According to r2SCAN+rVV10, Sc5HfSb6 in C2/m, monoclinic has a 44 component of the elastic stiffness tensor in Voigt notation of 63.2 GPa, a 55 component of the elastic stiffness tensor in Voigt notation of 62.5 GPa, a 66 component of the elastic stiffness tensor in Voigt notation of 47.0 GPa, a 15 component of the elastic stiffness tensor in Voigt notation of -22.1 GPa, a 25 component of the elastic stiffness tensor in Voigt notation of 22.7 GPa and a 35 component of the elastic stiffness tensor in Voigt notation of 0.3 GPa. According to r2SCAN meta-GGA, Mn2N in C2/m has a 11 component of the elastic stiffness tensor in Voigt notation of 272 GPa, a 12 component of the elastic stiffness tensor in Voigt notation of 36.1 GPa, a 13 component of the elastic stiffness tensor in Voigt notation of 21.0 GPa, a 22 component of the elastic stiffness tensor in Voigt notation of 257 GPa, a 23 component of the elastic stiffness tensor in Voigt notation of 37.7 GPa and a 33 component of the elastic stiffness tensor in Voigt notation of 248 GPa.